DFT results

compound; symmetry; theory; result
BaAg2InGa; Imm2; r²SCAN; "quadrupole coupling size (In) 103 MHz; highest NQR line (In) 16.8 MHz; field gradient Vzz (Ga) -2.67 ×10²¹ V/m²; field gradient's asymmetry (Ga) 0.25; quadrupole coupling size (Ga) 11.0 MHz; highest NQR line (Ga) 5.57 MHz"
ScZrSi; #189; r²SCAN; "quadrupole coupling size (Zr) 5.43 MHz; highest NQR line (Zr) 1.52 MHz"
Ba2BiCu2S5; #12; r²SCAN; "quadrupole coupling size (Bi) 37.9 MHz; highest NQR line (Bi) 6.16 MHz; field gradient Vzz (Cu) 5.70 ×10²¹ V/m²; field gradient's asymmetry (Cu) 0.46; quadrupole coupling size (Cu) 30.3 MHz; highest NQR line (Cu) 15.7 MHz"
Ca3In; P63/mmc; r²SCAN; "quadrupole coupling size (In) 90.6 MHz; highest NQR line (In) 15.1 MHz"
RbNaZnBr4; #11; r2SCAN+rVV10; "quadrupole coupling size (Na) 1.33 MHz; highest NQR line (Na) 0.670 MHz; field gradient Vzz (Zn) -1.10 ×10²¹ V/m²; field gradient's asymmetry (Zn) 0.74; quadrupole coupling size (Zn) 3.25 MHz; highest NQR line (Zn) 0.898 MHz"
Cs2KPmCl6; P21/c; r2SCAN+rVV10; "quadrupole coupling size (K) 0.361 MHz; highest NQR line (K) 0.199 MHz"
ZrMoO4; #12; r2SCAN+U; "quadrupole coupling size (Mo) 4.96 MHz; highest NQR line (Mo) 1.46 MHz"
La2MgPd3Zn4; #115; r²SCAN; "quadrupole coupling size (Mg) 1.54 MHz; highest NQR line (Mg) 0.463 MHz"
BaPd4Si4; #87; r²SCAN; "quadrupole coupling size (Pd) 120 MHz; highest NQR line (Pd) 35.6 MHz; field gradient Vzz (Si) -1.85 ×10²¹ V/m²; field gradient's asymmetry (Si) 0.99"
NbCoNiPt; #47; r²SCAN; "quadrupole coupling size (Co) 23.1 MHz; highest NQR line (Co) 4.94 MHz; field gradient Vzz (Ni) 2.20 ×10²¹ V/m²; field gradient's asymmetry (Ni) 0.82; quadrupole coupling size (Ni) 8.62 MHz; highest NQR line (Ni) 4.77 MHz"
WFeNi2; #139; r²SCAN; "quadrupole coupling size (Ni) 5.71 MHz; highest NQR line (Ni) 2.85 MHz"
Y4NiRu2; #166; r²SCAN; "quadrupole coupling size (Ru) 9.02 MHz; highest NQR line (Ru) 2.71 MHz"